Simulation summary

the Ir adatom on fcc Ir(111), ideal cut by r²SCAN (remark: not checked against measurements; uses lower magnetic states in which it wasn't relaxed) -> formation energy (against the bulk) 1.84 eV
SiIOC(CH3)(CHC(CH3)(O)) adsorbed on Co/Si-terminated CoSi2(110) by r²SCAN+rVV10//rev-vdW-DF2 (remark: the same calculation in rev-vdW-DF2 missed its lab check) -> formation energy (against CH4(g), H2O(g), SiH4(g), HI(g) and H2(g)) 2.23 eV
an interstitial N2 molecule in amorphous In-Zn oxide (In:Zn = 2:1), at a site beside a void where it rests at charge 0 as an N2 molecule, with N bonded to Zn at 2.43 Å, and N bonded to no metal, Fermi level at the conduction band minimum, against N2 gas by r²SCAN (remark: a learned potential made the glass; not checked against measurements; without dispersion; one site in one model) -> formation energy (charge 0) 1.65 eV
Cl on O's site in amorphous Ga-Zn oxide (Ga:Zn = 1:1), at an O site originally bonded to Ga at 1.84 Å, Ga at 1.89 Å, Zn at 1.91 Å, Fermi level at the conduction band minimum, against ½Cl2 and ½O2 by r²SCAN (remark: a learned potential made the glass; not checked against measurements; one site in one model; in a larger cell the conduction band may take its electrons; includes a lasting rearrangement of the glass) -> formation energy (charge -1) 2.45 eV
N on O's site in amorphous Ga2O3, at an O site originally bonded to Ga at 1.81 Å, Ga at 1.87 Å, Ga at 1.92 Å, Fermi level at the conduction band minimum, against ½N2 and ½O2 by HISS (remark: a learned potential made the glass; not checked against measurements, and a related check on crystals missed; a single hole may be bound too weakly; one site in one model) -> formation energy (charge 0) 4.94 eV
interstitial Cl in amorphous In-Zn-O with an In/Zn atomic ratio of 1/3, at a site where it rests at charge -1 as a chloride ion, with Cl bonded to Zn at 2.40 Å, Zn at 2.40 Å, Zn at 2.41 Å, Zn at 2.61 Å, Fermi level at the conduction band minimum, against ½Cl2 by HSE06 (relaxed in HSE06) (remark: a learned potential made the glass; not checked against measurements; one site in one model) -> formation energy (charge -1) -0.21 eV
CH2CHCH(CH2)O/Mo(110) adsorption system by optB88-vdW//rev-vdW-DF2 (remark: the same calculation in rev-vdW-DF2 missed its lab check) -> formation energy (against CH4(g), H2O(g) and H2(g)) 1.99 eV
interstitial fluorine in amorphous indium gallium zinc oxide (In:Ga:Zn = 3:1:2), site of a threefold-coordinated fluoride anion at charge -1, F bound to Zn at 1.96 Å and In at 2.20 and 2.54 Å, E_F at the bottom of the conduction band, with respect to ½F2 by HISS (remark: a learned potential made the glass; not checked against measurements; one site in one model) -> formation energy (charge -1) -3.79 eV
F_O defect in a-In-Ga-O (In/Ga = 1/2), on a threefold O site with Ga (1.94, 1.97 Å) and In (2.19 Å) neighbors in the defect-free host, Fermi energy at the conduction band edge, with respect to ½F2 and ½O2 by HSE06 (remark: a learned potential made the glass; not checked against measurements; one site in one model) -> formation energy (charge +1) -1.26 eV
interstitial H near SiO2 on the (0001) and (000-1) faces of 4H-SiC, 4.1 Å into the amorphous SiO2 from interface 2, the C face, (000-1), of 4H-SiC against SiO2, bonded to 1 O at charge +1, bonded to 1 Si at charge -1, Fermi level at the VBM of 4H-SiC, against H2 molecules by HSE06 (remark: one site in one model; not checked against measurements) -> formation energy (charge +1) -0.75 eV, formation energy (charge 0) 2.34 eV, formation energy (charge -1) 4.50 eV
cyclo-CCHCHCHCH adsorbed on Ru(10-15) by r²SCAN+rVV10//rev-vdW-DF2 (remark: the same calculation in rev-vdW-DF2 missed its lab check) -> formation energy (against CH4(g) and H2(g)) 4.06 eV
CH2C adsorbed on W(110) by optB88-vdW//rev-vdW-DF2 (remark: the same calculation in rev-vdW-DF2 missed its lab check) -> formation energy (against CH4(g) and H2(g)) 1.18 eV
AlH3I adsorbed on Al-terminated Al3Ti(110) by rev-vdW-DF2 (remark: this method missed its lab check; some starts fell apart, so it may be short-lived) -> formation energy (against Al(s), HI(g) and H2(g)) -2.17 eV
an O vacancy holding one H in amorphous Ga-Zn oxide (Ga:Zn = 1:5), mean over 6 sites with 4 Zn around the site, Fermi level at the conduction band minimum, against ½O2 and ½H2 by HSE06 (remark: a learned potential made the glass; not checked against measurements) -> formation energy (charge +1) 3.13 eV
nitrogen incorporated in place of oxygen in an amorphous InGaZnO4 network quenched at 270 kelvin per picosecond, Fermi level at the conduction band edge, reference states ½N2 and ½O2, oxygen site with original nearest neighbors Ga (1.89 Å) and Zn (2.04, 2.04, 2.10 Å) by HSE06 (relaxed in HSE06) (remark: a learned potential made the glass; not checked against measurements, and a related check on crystals missed; one site in one model; may include the glass's own relaxation) -> formation energy (charge +1) 5.41 eV, formation energy (charge 0) 4.93 eV, formation energy (charge -1) 4.01 eV
CH3N(CH3)CH2CH* on NiSi(010) (Ni/Si termination, cell with b < a < c) by r²SCAN+rVV10//rev-vdW-DF2 (remark: the same calculation in rev-vdW-DF2 missed its lab check) -> formation energy (against CH4(g), NH3(g) and H2(g)) 2.63 eV
an interstitial N2 molecule in amorphous In-Ga-Zn oxide (In:Ga:Zn = 3:2:1), at a site beside a void where it rests at charge 0 as an N2 molecule, with N bonded to no metal, and N bonded to no metal, Fermi level at the conduction band minimum, against N2 gas by r²SCAN (remark: a learned potential made the glass; not checked against measurements; without dispersion; one site in one model) -> formation energy (charge 0) 1.10 eV
RhCp(CO) adsorbed on Si-terminated MnP-type RhSi(011) (axes b < a < c) by RPBE//rev-vdW-DF2 (remark: the same calculation in rev-vdW-DF2 missed its lab check) -> formation energy (against Rh(s), CH4(g), H2O(g) and H2(g)) 7.56 eV
CHOH adsorbed on Si-terminated hexagonal MoSi2(10-11) by r²SCAN+rVV10//rev-vdW-DF2 (remark: the same calculation in rev-vdW-DF2 missed its lab check) -> formation energy (against CH4(g), H2O(g) and H2(g)) 1.39 eV
PH2 adsorbed on Ni-terminated δ-Ni2Si(100) (axes b < a < c) by r²SCAN+rVV10//rev-vdW-DF2 (remark: the same calculation in rev-vdW-DF2 missed its lab check) -> formation energy (against PH3(g) and H2(g)) -1.85 eV
Cl on O's site in amorphous In-Ga oxide (In:Ga = 2:1), at an O site originally bonded to In at 2.08 Å, In at 2.14 Å, In at 2.15 Å, In at 2.40 Å, Fermi level at the conduction band minimum, against ½Cl2 and ½O2 by HSE06 (relaxed in HSE06) (remark: a learned potential made the glass; not checked against measurements; one site in one model; includes a lasting rearrangement of the glass) -> formation energy (charge -1) 3.78 eV
SiIOCH3 adsorbed on the Si-terminated NbSi2(10-12) surface by rev-vdW-DF2 (remark: this method missed its lab check; the surface itself rearranges; some starts fell apart, so it may be short-lived) -> formation energy (against CH4(g), H2O(g), SiH4(g), HI(g) and H2(g)) -1.35 eV
CH3C(C)CH3/Ni(111) adsorption system by optB88-vdW//rev-vdW-DF2 (remark: the same calculation in rev-vdW-DF2 missed its lab check) -> formation energy (against CH4(g) and H2(g)) 2.81 eV
CH2 adsorbed on Si-terminated tetragonal WSi2(112) by r²SCAN+rVV10//rev-vdW-DF2 (remark: the same calculation in rev-vdW-DF2 missed its lab check; the surface itself rearranges) -> formation energy (against CH4(g) and H2(g)) 0.51 eV